First-principles data

r2SCAN+SOC predicts that Sn2PbSi5 in P-42m (-0.75% uniaxial strain along [001]) has an energy relative to the unstrained cell of 0.373 meV/atom and a uniaxial stress, positive in tension of -0.603 GPa.

r2SCAN+SOC gives SrCa₄CdSe₆ in C2/m (-1.2% biaxial strain in the (010) plane) an energy relative to the unstrained cell of 2.510 meV/atom and a mean in-plane stress, positive in tension of -1.288 GPa.

DFT-r2SCAN gives CaWO₄ in I4₁/a (+2.25% shear strain between [001] and [110]) an energy relative to the unstrained cell of 0.697 meV/atom and a shear stress of 0.763 GPa.

DFT-r2SCAN gives BaSr₂Tl₃S₃Cl₃ in Cm (+2% biaxial strain in the (001) plane, other dimensions held) an energy relative to the unstrained cell of 4.536 meV/atom and a mean in-plane stress, positive in tension of 1.082 GPa.

DFT-PBEsol gives Al6PAs2Sb3 in P3m1 (+1.5% biaxial strain in the (0001) plane, other dimensions held) an energy relative to the unstrained cell of 5.134 meV/atom and a mean in-plane stress, positive in tension of 2.123 GPa.

DFT-PBEsol gives K₂BaSrI₆ in R3 (-1% biaxial strain in the (0001) plane) an energy relative to the unstrained cell of 0.467 meV/atom and a mean in-plane stress, positive in tension of -0.152 GPa.

optB86b-vdW gives Pd2In3 in P-3m1 (-2.4% biaxial strain in the (0001) plane, other dimensions held) (remark: doubtful: the k-mesh, or the interpolation on it, may be too coarse) an energy relative to the unstrained cell of 17.37 meV/atom and a mean in-plane stress, positive in tension of -6.062 GPa.

MACE-MPA-0 (machine-learned potential) gives AlInO₂ in I4mm (+2% uniaxial strain along [110], other dimensions held) an energy relative to the unstrained cell of 4.456 meV/atom and a uniaxial stress, positive in tension of 4.494 GPa.

MACE-MPA-0 (machine-learned potential) predicts that MoPAs in Cmc21 (-1.5% biaxial strain in the (001) plane) has an energy relative to the unstrained cell of 6.006 meV/atom and a mean in-plane stress, positive in tension of -4.260 GPa.

SevenNet-0 (machine-learned potential) gives MoAs in P6̄m2 (-3% uniaxial strain along [0001]) an energy relative to the unstrained cell of 8.147 meV/atom and a uniaxial stress, positive in tension of -5.484 GPa.

PET-OMat-S (machine-learned potential) gives Ge5C3 in Cm (-1% biaxial strain in the (001) plane) an energy relative to the unstrained cell of 1.794 meV/atom and a mean in-plane stress, positive in tension of -1.884 GPa.

DFT-r2SCAN predicts that beta-GaN (+2.4% biaxial strain in the (110) plane, other dimensions held) has an energy relative to the unstrained cell of 18.81 meV/atom and a mean in-plane stress, positive in tension of 10.49 GPa.

rev-vdW-DF2 predicts that Sr2TeBr2 in R-3m (+2.25% uniaxial strain along [0001], other dimensions held) has an energy relative to the unstrained cell of 1.017 meV/atom and a uniaxial stress, positive in tension of 0.367 GPa.

WC predicts that Pb₂CdSn₂S₅ in R3̄m (+0.75% biaxial strain in the (0001) plane) has an energy relative to the unstrained cell of 0.815 meV/atom and a mean in-plane stress, positive in tension of 0.703 GPa.

TM predicts that Pd₃Si₂ in R3̄m (+1.2% biaxial strain in the (0001) plane) (remark: doubtful) has an energy relative to the unstrained cell of 3.410 meV/atom.

DFT (LDA) gives Rb₂ZnGeSe₄ in I4̄2m (-3% biaxial strain in the (100) plane, other dimensions held) an energy relative to the unstrained cell of 13.04 meV/atom and a mean in-plane stress, positive in tension of -2.822 GPa.

DFT-r2SCAN predicts that Hg2SeTe in P3m1 (+2.25% uniaxial strain along [1-100]) has an energy relative to the unstrained cell of 1.681 meV/atom and a uniaxial stress, positive in tension of 0.795 GPa.

DFT-PBEsol gives zinc-blende ZnTe (+2.4% uniaxial strain along [110], other dimensions held) an energy relative to the unstrained cell of 3.382 meV/atom and a uniaxial stress, positive in tension of 2.019 GPa.

DFT (LDA) predicts that NbAs in I4₁md (+1.8% shear strain between [100] and [001]) has an energy relative to the unstrained cell of 1.259 meV/atom and a shear stress of 1.506 GPa.

DFT-r2SCAN predicts that Cu2CdGeSe3Te in Cm (-1% uniaxial strain along [010]) has an energy relative to the unstrained cell of 0.512 meV/atom and a uniaxial stress, positive in tension of -0.672 GPa.

PET-MAD-S 1.6 (machine-learned potential) predicts that InAl₂PAs₂ in I4̄m2 (-1% uniaxial strain along [110]) has an energy relative to the unstrained cell of 0.509 meV/atom and a uniaxial stress, positive in tension of -0.669 GPa.

GFN1-xTB (tight binding) predicts that SnGe₃Si₆ in R3m (+2.4% biaxial strain in the (0001) plane, other dimensions held) has an energy relative to the unstrained cell of 12.98 meV/atom and a mean in-plane stress, positive in tension of 3.420 GPa.

DFT-PBEsol gives Ti₈NbVCo₂ in I4/mmm (+1% biaxial strain in the (001) plane) (remark: doubtful) an energy relative to the unstrained cell of 1.552 meV/atom.

DFT-r2SCAN gives B1 ZnO (+1% uniaxial strain along [001]) an energy relative to the unstrained cell of 0.416 meV/atom and a uniaxial stress, positive in tension of 1.358 GPa.

PBEsol+D3(BJ)+U gives chalcopyrite CuAlS₂ in I4̄2d (+1% uniaxial strain along [001]) an energy relative to the unstrained cell of 0.298 meV/atom and a uniaxial stress, positive in tension of 0.573 GPa.

r2SCAN+D3(BJ) gives Ga₂AlP₂As in P3m1 (+3.6% biaxial strain in the (0001) plane) an energy relative to the unstrained cell of 31.01 meV/atom and a mean in-plane stress, positive in tension of 6.199 GPa.

PET-OMat-S (machine-learned potential) predicts that Mg2SiO4 in P-3m1 (+2.4% uniaxial strain along [11-20]) has an energy relative to the unstrained cell of 2.082 meV/atom and a uniaxial stress, positive in tension of 2.594 GPa.

r2SCAN+rVV10 predicts that RbScGeCl₆ in P312 (-0.75% biaxial strain in the (10-10) plane) has an energy relative to the unstrained cell of 0.157 meV/atom and a mean in-plane stress, positive in tension of -0.113 GPa.

PET-MAD-S 1.6 (machine-learned potential) predicts that Cd₃HgS₂Se₂ in R3m (+3% biaxial strain in the (10-10) plane, other dimensions held) has an energy relative to the unstrained cell of 16.73 meV/atom and a mean in-plane stress, positive in tension of 3.075 GPa.

PET-OMat-S (machine-learned potential) predicts that CsCl-type RhIn (+0.8% biaxial strain in the (110) plane) has an energy relative to the unstrained cell of 1.407 meV/atom and a mean in-plane stress, positive in tension of 1.628 GPa.

PET-MAD-S 1.6+D3(BJ) (machine-learned potential) predicts that In₄AlAs₄Sb in R3m (+2.25% shear strain between [1-100] and [11-20]) has an energy relative to the unstrained cell of 1.131 meV/atom and a shear stress of 0.593 GPa.

DFT-r2SCAN predicts that thortveitite-type Sc₂Ge₂O₇ in C2/m (+1.5% biaxial strain in the (100) plane, other dimensions held) has an energy relative to the unstrained cell of 5.694 meV/atom and a mean in-plane stress, positive in tension of 4.763 GPa.